compound  space group  method  remark  avg. NN distance at the Mn site (6 neighbors) [angstrom]
Na2MnO3  C2/m, No. 12  r²SCAN  not the ground state  1.943